DFT results

Task: estimate the PBE result for the (010) surface of Fe2GaN3 in Imm2 (4.7 Å film) (remark: doubtful).
Answer: calculated band gap 0.00 eV

Task: estimate the HSE06 result for GeSe$_{2}$(1 1 0) in I-42d, #122 (8.5 Å film).
Answer: calculated band gap 2.42 eV
When bulk GeSe2 (amorphous) is measured, the optical gap is 2.2 eV (optical absorption).

Q: What does PBE give for RuCu$_{2}$Sc$_{3}$ in P-3m1, #164?
A: The calculated band gap is 0.00 eV.

Task: estimate the PBEsol result for VCa$_{2}$N$_{3}$ in C2/c, #15.
Answer: calculated band gap 1.71 eV